First-principles data

We ran r²SCAN on LaInWO6 (P-31c) and found that its avg. Bader vol. (La) is 19.5 Å3, its avg. Bader vol. (In) is 11.6 Å3, its avg. Bader vol. (W) is 8.6 Å3 and its avg. Bader vol. (O) is 14.8 Å3. We ran r2SCAN+rVV10 on NH4TiOF3 (Pma2) and found that its avg. Bader vol. (N) is 14.4 Å3, its avg. Bader vol. (H) is 2.5 Å3, its avg. Bader vol. (Ti) is 6.6 Å3, its avg. Bader vol. (O) is 14.1 Å3 and its avg. Bader vol. (F) is 14.3 Å3. We ran r²SCAN on Ca2NiC2 (C2/c) and found that its avg. Bader vol. (Ca) is 14.9 Å3, its avg. Bader vol. (Ni) is 23.2 Å3 and its avg. Bader vol. (C) is 16.2 Å3. We ran r2SCAN+rVV10 on Ga4HCl6 (Pmn2_1) and found that its avg. Bader vol. (Ga) is 18.4 Å3, its avg. Bader vol. (H) is 8.6 Å3 and its avg. Bader vol. (Cl) is 29.5 Å3. When Eu6SeO12 (R-3) is calculated with r²SCAN, the avg. Bader vol. (Eu) is 15.3 Å3, the avg. Bader vol. (Se) is 6.8 Å3 and the avg. Bader vol. (O) is 13.9 Å3. We ran r²SCAN on Sc2Fe9Al8 (R-3m) and found that its avg. Bader vol. (Sc) is 11.4 Å3, its avg. Bader vol. (Fe) is 18.0 Å3 and its avg. Bader vol. (Al) is 10.2 Å3. We ran r2SCAN+U on Na2CuCoF6 (P2_1/c) and found that its avg. Bader vol. (Na) is 8.1 Å3, its avg. Bader vol. (Cu) is 8.7 Å3, its avg. Bader vol. (Co) is 9.1 Å3 and its avg. Bader vol. (F) is 13.7 Å3. We ran r2SCAN+rVV10 on zirconium(III) iodide (P6_3/mcm) and found that its avg. Bader vol. (Zr) is 15.3 Å3 and its avg. Bader vol. (I) is 45.3 Å3. We ran r2SCAN+rVV10 on C12H15N3S2 (Cc) and found that its avg. Bader vol. (C) is 8.9 Å3, its avg. Bader vol. (H) is 6.9 Å3, its avg. Bader vol. (N) is 14.4 Å3 and its avg. Bader vol. (S) is 24.8 Å3. When C28H34N4O4 (P-1) is calculated with r2SCAN+rVV10, the avg. Bader vol. (C) is 8.7 Å3, the avg. Bader vol. (H) is 6.7 Å3, the avg. Bader vol. (O) is 13.8 Å3 and the avg. Bader vol. (N) is 15.6 Å3. We ran r²SCAN on Y2NiCu (P21/m) and found that its avg. Bader vol. (Y) is 17.3 Å3, its avg. Bader vol. (Ni) is 24.7 Å3 and its avg. Bader vol. (Cu) is 23.7 Å3. When AmTiSbO6 (P312) is calculated with r²SCAN, the avg. Bader vol. (Am) is 18.4 Å3, the avg. Bader vol. (Ti) is 6.8 Å3, the avg. Bader vol. (Sb) is 8.8 Å3 and the avg. Bader vol. (O) is 14.0 Å3. When Fr2NaCmI6 (Fm-3m) is calculated with r2SCAN+rVV10, the avg. Bader vol. (Fr) is 49.1 Å3, the avg. Bader vol. (Na) is 9.4 Å3, the mean atomic basin volume of curium from Bader analysis is 20.9 Å3 and the avg. Bader vol. (I) is 54.3 Å3. When HgCo2S4 (Fd-3m) is calculated with r²SCAN, the avg. Bader vol. (Hg) is 23.1 Å3, the avg. Bader vol. (Co) is 9.6 Å3 and the avg. Bader vol. (S) is 19.3 Å3. When C28H30MnN4O8 (P-1) is calculated with r2SCAN+rVV10, the avg. Bader vol. (N) is 15.1 Å3, the avg. Bader vol. (H) is 5.4 Å3, the avg. Bader vol. (Mn) is 10.0 Å3, the avg. Bader vol. (C) is 9.8 Å3 and the avg. Bader vol. (O) is 17.1 Å3. When V2CoPd9 (P4/mmm) is calculated with r²SCAN, the avg. Bader vol. (V) is 10.0 Å3, the avg. Bader vol. (Co) is 11.4 Å3 and the avg. Bader vol. (Pd) is 15.8 Å3. We ran r2SCAN+rVV10 on SrCaNiGa (R3m) and found that its avg. Bader vol. (Sr) is 30.2 Å3, its avg. Bader vol. (Ca) is 30.1 Å3, its avg. Bader vol. (Ni) is 27.1 Å3 and its avg. Bader vol. (Ga) is 28.7 Å3. We ran r²SCAN on CrTa3Se6 (P6_322) and found that its avg. Bader vol. (Cr) is 11.2 Å3, its avg. Bader vol. (Ta) is 14.6 Å3 and its avg. Bader vol. (Se) is 24.6 Å3. When α-manganese monoarsenide (P6_3/mmc) is calculated with r²SCAN, the avg. Bader vol. (Mn) is 11.6 Å3 and the avg. Bader vol. (As) is 23.2 Å3. We ran r²SCAN on ZrCuAs2 (I4/mmm) and found that its avg. Bader vol. (Zr) is 14.3 Å3, its avg. Bader vol. (Cu) is 12.4 Å3 and its avg. Bader vol. (As) is 20.6 Å3. When Pt9Zn2Ga (P4/mmm) is calculated with r²SCAN, the avg. Bader vol. (Pt) is 16.5 Å3, the avg. Bader vol. (Zn) is 9.7 Å3 and the avg. Bader vol. (Ga) is 10.2 Å3. We ran r²SCAN on BaBiBS4 (C2/m) and found that its avg. Bader vol. (Ba) is 27.1 Å3, its avg. Bader vol. (Bi) is 25.3 Å3, its avg. Bader vol. (B) is 4.0 Å3 and its avg. Bader vol. (S) is 30.6 Å3. When Rh3Al (P63/mmc) is calculated with r²SCAN, the avg. Bader vol. (Rh) is 16.4 Å3 and the avg. Bader vol. (Al) is 5.4 Å3. When Sr2SnGeN (P2_1/m) is calculated with r2SCAN+rVV10, the avg. Bader vol. (Sr) is 19.9 Å3, the avg. Bader vol. (Sn) is 41.5 Å3, the avg. Bader vol. (Ge) is 24.3 Å3 and the avg. Bader vol. (N) is 19.6 Å3.